crystal	system	functional	remark	quadrupole coupling eQVzz/h of ¹⁰¹Ru [MHz]
corundum (Al$_{2}$O$_{3}$)	Ru interstitial, charge 0, spin 1, about S6 symmetry, nucleus: Ru with 2 Al at 2.20 Å and 6 O at 2.22 Å, part of the defect and with the most spin	DD-PBE0 on HSE06 geometries	not checked against measurements; the ground state is unsure	147